Calculated properties

Sn₃S₂Se₄ (space group Cm, #8), biaxial ε∥ = +1.5%, (001) plane by r²SCAN+D3(BJ) (remark: without LO-TO splitting) → top optical phonon 304 cm⁻¹